{"compound": "bare Ru(0001) versus methylated amorphous SiO2 (a model of SiOCH), with 2.8 Si-CH3 and 1.4 OH per nm²", "system": "initial uptake of RuO4 after the inhibitor butylamine (100 Pa; a layer with a one-molecule gap in each cell wherever it stays), precursor at 10 Pa", "method": "transition-state theory on r²SCAN+rVV10 (no better than guessing on published processes)", "remark": "this method missed its lab check on sticking probabilities; first steps on ideal surfaces, not a film's selectivity; one patch of a glass that a learned potential made; the slab may have a lower form; this approach missed its lab check on selectivity; uptake on Ru(0001) may be too high; uptake on SiOCH may be too low", "log10 of the ratio of the uptake rate on Ru(0001) to that on SiOCH at 150 °C": 13.2, "log10 of the ratio of the uptake rate on Ru(0001) to that on SiOCH at 250 °C": 11.5, "log10 of the ratio of the uptake rate on Ru(0001) to that on SiOCH at 350 °C": 10.2}